Simulation summary

[transition-state theory on rev-vdW-DF2//r2SCAN+rVV10] clean W(110), reaction HfCp(NMe2)3 → C11H22HfN3* + H* (by C-H scission; HfCp(NMe2)3 = (cyclopentadienyl)tris(dimethylamido)hafnium) at a full inhibitor layer of butanethiol (bound by BuSH → C4H9S* + ½ H2; 6.1 per nm²), 10 Pa gas pressure, 1.48 nm² cell (remark: not checked against measurements; from a constrained structure, not a true saddle; the final products' energy is unknown; with estimated vibrations): log10 of the net rate per site in s⁻¹, ignoring competing reactions (150 °C) = -107.0, log10 of the net rate per site in s⁻¹, ignoring competing reactions (250 °C) = -87.9, log10 of the net rate per site in s⁻¹, ignoring competing reactions (350 °C) = -74.9
[transition-state theory on rev-vdW-DF2//r2SCAN+rVV10] amorphous HfO₂ surface with an OH density of 6.7 nm⁻², reaction C2H5S* + H2O → EtSH + OH* at a full inhibitor layer of ethanethiol (bound by EtSH + OH* → C2H5S* + H2O; 3.3 per nm²), 10 Pa gas pressure, 1.19 nm² cell (remark: r2SCAN+rVV10 missed its lab check on layers' densities and losses; one patch of a glass that a learned potential made; the reference surface relaxed to a lower form; the saddle may be that of another motion): log10 of the net rate per site in s⁻¹, ignoring competing reactions (150 °C) = -0.9, log10 of the net rate per site in s⁻¹, ignoring competing reactions (250 °C) = -0.7, log10 of the net rate per site in s⁻¹, ignoring competing reactions (350 °C) = -0.6, log10 of the net rate per site in s⁻¹, ignoring competing reactions (450 °C) = -0.5
[transition-state theory on optB88-vdW//r2SCAN+rVV10] clean Cu(111), reaction Ru(tmm)(CO)3 → Ru(tmm)(CO)2* + CO* (Ru(tmm)(CO)3 = tricarbonyl(trimethylenemethane)ruthenium) at a full inhibitor layer of HCOOH (bound by HCOOH → CHO2* + ½ H2; 6.7 per nm²), 10 Pa gas pressure, 1.48 nm² cell (remark: not checked against measurements; a lower path may exist; from a constrained structure, not a true saddle; the inhibitors move aside, over an unknown barrier; the product can fall back, so it assumes a further step that takes 1 s; with estimated vibrations): log10 of the net rate per site in s⁻¹, ignoring competing reactions (150 °C) = -22.0, log10 of the net rate per site in s⁻¹, ignoring competing reactions (250 °C) = -20.3, log10 of the net rate per site in s⁻¹, ignoring competing reactions (350 °C) = -19.2
[transition-state theory on rev-vdW-DF2//r2SCAN+rVV10] amorphous MoO₃ with 4.1 × 10¹⁴ OH/cm² (model of Mo native oxide), reaction MoCl5 → MoCl4* + Cl* at a full inhibitor layer of bis(dimethylamino)dimethylsilane (bound by SiMe2(NMe2)2 + H* → SiC4H12N* + C2H7N; 2.0 per nm²), 10 Pa gas pressure, 1.46 nm² cell (remark: not checked against measurements; a product has no bond to the surface, and might desorb; a structure isn't fully relaxed; a surface atom is drawn up, over an unknown barrier; an unconfirmed saddle; one patch of a glass that a learned potential made; the product can fall back, so it assumes a further step that takes 1 s; with estimated vibrations): log10 of the net rate per site in s⁻¹, ignoring competing reactions (250 °C) = -1.8, log10 of the net rate per site in s⁻¹, ignoring competing reactions (400 °C) = -4.6, log10 of the net rate per site in s⁻¹, ignoring competing reactions (550 °C) = -6.4
[transition-state theory on optB88-vdW//r2SCAN+rVV10] clean Ru(0001), reaction Ru(tmm)(CO)3 → C7H5O3Ru* + H* (by C-H scission; Ru(tmm)(CO)3 = tricarbonyl(trimethylenemethane)ruthenium) at a full inhibitor layer of butyl(dimethylamino)dimethylsilane (bound by SiMe2(nBu)(NMe2) → SiC8H20N* + ½ H2; 1.9 per nm²), 10 Pa gas pressure, 1.57 nm² cell (remark: not checked against measurements; a higher saddle may lie on the way; from a constrained structure, not a true saddle; no path to this product was searched; the inhibitors move aside, over an unknown barrier; the rate leaves out the wait in a deeper state, so may be far too fast; the top may be a constrained point on the way into the layer; with estimated vibrations): log10 of the net rate per site in s⁻¹, ignoring competing reactions (150 °C) = 1.3, log10 of the net rate per site in s⁻¹, ignoring competing reactions (250 °C) = 0.7, log10 of the net rate per site in s⁻¹, ignoring competing reactions (350 °C) = 0.4
[transition-state theory on r2SCAN+rVV10] O-Ru(C₅H₅)*-bearing amorphous TiO₂ (4.1 OH per nm²) from O-H* + Ru(C5H5)2 → O-Ru(C₅H₅)* + C5H6, reaction Ru(C5H5)* + H2 → RuH(C5H5)* + H* (with that H on an atom that held the fragment), 10 Pa gas pressure, 1.46 nm² cell (remark: not checked against measurements; a lower path may exist; includes a rearrangement of the surface; one patch of a glass that a learned potential made; the path runs on past a lower product; the product can fall back, so it assumes a further step that takes 1 s): log10 of the net rate per site in s⁻¹, ignoring competing reactions (150 °C) = -14.9, log10 of the net rate per site in s⁻¹, ignoring competing reactions (250 °C) = -14.1, log10 of the net rate per site in s⁻¹, ignoring competing reactions (350 °C) = -13.6, log10 of the net rate per site in s⁻¹, ignoring competing reactions (450 °C) = -13.2
[transition-state theory on optB88-vdW//r2SCAN+rVV10] amorphous SiO₂ surface with an OH density of 4.1 nm⁻², reaction O-H* + Mo(MeCp)(CO)2(NO) → O-Mo(CO)2(NO)* + MeCpH (Mo(MeCp)(CO)2(NO) = dicarbonyl(methylcyclopentadienyl)(nitrosyl)molybdenum) at a full inhibitor layer of bis(dimethylamino)dimethylsilane (bound by SiMe2(NMe2)2 + H* → SiC4H12N* + C2H7N; 2.1 per nm²), less one molecule per cell,, 10 Pa gas pressure, 1.45 nm² cell (remark: not checked against measurements; a higher saddle may lie on the way; an unconfirmed saddle; one patch of a glass that a learned potential made; the reference layer relaxed to a lower form; the slab has a lower form; with estimated vibrations): log10 of the net rate per site in s⁻¹, ignoring competing reactions (150 °C) = -11.3, log10 of the net rate per site in s⁻¹, ignoring competing reactions (250 °C) = -9.5, log10 of the net rate per site in s⁻¹, ignoring competing reactions (350 °C) = -8.3
[transition-state theory on r2SCAN+rVV10] clean Mo(110), reaction Ru(tmm)(CO)3 → Ru(tmm)(CO)2* + CO* (Ru(tmm)(CO)3 = tricarbonyl(trimethylenemethane)ruthenium) at a full inhibitor layer of bis(dimethylamino)dimethylsilane (bound by SiMe2(NMe2)2 → SiC6H17N2* + ½ H2; 2.0 per nm²), 10 Pa gas pressure, 1.54 nm² cell (remark: not checked against measurements; from a constrained structure, not a true saddle; the inhibitors move aside, over an unknown barrier; the rate leaves out the wait in a deeper state, so may be far too fast; the top may be a constrained point on the way into the layer; with estimated vibrations): log10 of the net rate per site in s⁻¹, ignoring competing reactions (150 °C) = 1.0, log10 of the net rate per site in s⁻¹, ignoring competing reactions (250 °C) = 0.4, log10 of the net rate per site in s⁻¹, ignoring competing reactions (350 °C) = -0.1
[transition-state theory on rev-vdW-DF2//r2SCAN+rVV10] bare TiN(100), reaction Cu(dmap)2 → C10H23CuN2O2* + H* (by C-H scission, with the H going to the surface's N; Cu(dmap)2 = bis(1-dimethylamino-2-propoxo)copper), 1.78 nm² cell, gas at 10 Pa (remark: this method missed its lab check on sticking probabilities; the adsorbed molecule has a nearly broken bond; the product can fall back, so it assumes a further step that takes 1 s; with estimated vibrations): log10 of the net rate per site in s⁻¹, ignoring competing reactions (150 °C) = -15.5, log10 of the net rate per site in s⁻¹, ignoring competing reactions (250 °C) = -12.5, log10 of the net rate per site in s⁻¹, ignoring competing reactions (350 °C) = -10.5, log10 of the net rate per site in s⁻¹, ignoring competing reactions (450 °C) = -9.0
[transition-state theory on rev-vdW-DF2//r2SCAN+rVV10] amorphous Al₂O₃ surface with an OH density of 7.2 nm⁻², reaction O-[C3H9Si]* + InCp → O-In* + [C3H9Si]C5H5 (InCp = (cyclopentadienyl)indium) at a full inhibitor layer of (dimethylamino)trimethylsilane (bound by SiMe3(NMe2) + H* → SiC3H9* + C2H7N; 2.7 per nm²), 10 Pa gas pressure, 1.11 nm² cell (remark: not checked against measurements; an unconfirmed saddle; one patch of a glass that a learned potential made; the slab has a lower form; with estimated vibrations): log10 of the net rate per site in s⁻¹, ignoring competing reactions (150 °C) = -22.7, log10 of the net rate per site in s⁻¹, ignoring competing reactions (250 °C) = -18.3, log10 of the net rate per site in s⁻¹, ignoring competing reactions (350 °C) = -15.3
[transition-state theory on r2SCAN+rVV10] a-Si₃N₄ (F: 4.3 nm⁻², NH: 4.3 nm⁻²), reaction N-H* + Hf(OtBu)4 → N-Hf(OtBu)3* + tBuOH (Hf(OtBu)4 = tetrakis(tert-butoxo)hafnium), 10 Pa gas pressure, 1.16 nm² cell (remark: this method missed its lab check on sticking probabilities; crowded by its periodic images; its edge-sharing tetrahedra may be unusually reactive; one patch of a glass that a learned potential made; the slab has a lower form): log10 of the net rate per site in s⁻¹, ignoring competing reactions (150 °C) = 1.5, log10 of the net rate per site in s⁻¹, ignoring competing reactions (250 °C) = 0.1, log10 of the net rate per site in s⁻¹, ignoring competing reactions (350 °C) = -0.7, log10 of the net rate per site in s⁻¹, ignoring competing reactions (450 °C) = -1.4
[transition-state theory on r2SCAN+rVV10] Si0.5Ge0.5(100)-(2×1), with one H on each dimer atom, reaction Si-H* + SiH3Cl → Si-SiH3* + HCl, 1.22 nm² cell, gas at 10 Pa (remark: this method missed its lab check on sticking probabilities; one random arrangement of the alloy; with estimated vibrations): log10 of the net rate per site in s⁻¹, ignoring competing reactions (150 °C) = -17.1, log10 of the net rate per site in s⁻¹, ignoring competing reactions (250 °C) = -13.5, log10 of the net rate per site in s⁻¹, ignoring competing reactions (350 °C) = -11.0, log10 of the net rate per site in s⁻¹, ignoring competing reactions (450 °C) = -9.2
[transition-state theory on optB88-vdW//r2SCAN+rVV10] bare β-Mo2N(001), reaction MoO2Cl2 → MoO2Cl* + Cl*, 10 Pa gas pressure, 1.44 nm² cell (remark: r2SCAN+rVV10 missed its lab check on sticking probabilities; its electronic state is in doubt; r2SCAN+rVV10's magnetism here may be an artefact; the product can fall back, so it assumes a further step that takes 1 s; the slab has a lower form): log10 of the net rate per site in s⁻¹, ignoring competing reactions (150 °C) = -3.2, log10 of the net rate per site in s⁻¹, ignoring competing reactions (250 °C) = -2.5, log10 of the net rate per site in s⁻¹, ignoring competing reactions (350 °C) = -2.0, log10 of the net rate per site in s⁻¹, ignoring competing reactions (450 °C) = -1.6
[transition-state theory on r2SCAN+rVV10] amorphous Ta2O5 with 4.7 OH per nm², reaction Mo(MeCp)(CO)2(NO) → Mo(CO)2(NO)* + MeCp* (Mo(MeCp)(CO)2(NO) = dicarbonyl(methylcyclopentadienyl)(nitrosyl)molybdenum), 1.27 nm² cell, gas at 10 Pa (remark: this method missed its lab check on sticking probabilities; one patch of a glass that a learned potential made; the product can fall back, so it assumes a further step that takes 1 s; the saddle may be that of another motion; the slab has a lower form; with estimated vibrations): log10 of the net rate per site in s⁻¹, ignoring competing reactions (150 °C) = -9.1, log10 of the net rate per site in s⁻¹, ignoring competing reactions (250 °C) = -10.0, log10 of the net rate per site in s⁻¹, ignoring competing reactions (350 °C) = -10.8, log10 of the net rate per site in s⁻¹, ignoring competing reactions (450 °C) = -11.4
[transition-state theory on rev-vdW-DF2//r2SCAN+rVV10] wurtzite CoO(0001) with 5.7 bridging OH per nm² (a model of cobalt's native oxide), reaction Ru(tmm)(CO)3 → Ru(tmm)(CO)2* + CO (Ru(tmm)(CO)3 = tricarbonyl(trimethylenemethane)ruthenium) at a full inhibitor layer of butylphosphonic acid (bound by BuPO3H2 → PC4H10O3* + H*; 2.8 per nm²), less one molecule per cell,, 1.40 nm² cell, gas at 10 Pa (remark: not checked against measurements; a product has no bond to the surface, and might desorb; an unconfirmed saddle; the separated products may be too high; this method nearly closes the oxide's gap; with estimated vibrations): log10 of the net rate per site in s⁻¹, ignoring competing reactions (150 °C) = -14.3, log10 of the net rate per site in s⁻¹, ignoring competing reactions (250 °C) = -11.7, log10 of the net rate per site in s⁻¹, ignoring competing reactions (350 °C) = -9.8